We ran ωB97X-D3(BJ) on the gas-phase MoO₂I₂ + Si₂H₆ ligand-exchange product complex before dissociation into MoH(O)₂I and SiH₃SiH₂I (2S+1 = 1) and found that its Mo-I distance (bond that the reaction breaks) is 2.85 Å, its Mo-I Mayer bond order (bond that the reaction breaks) is 0.60, its Si-H distance (bond that the reaction breaks) is 2.67 Å, its Si-H Mayer bond order (bond that the reaction breaks) is 0.00, its Mo-H distance (bond that the reaction forms) is 1.71 Å and its Mo-H Mayer bond order (bond that the reaction forms) is 0.84.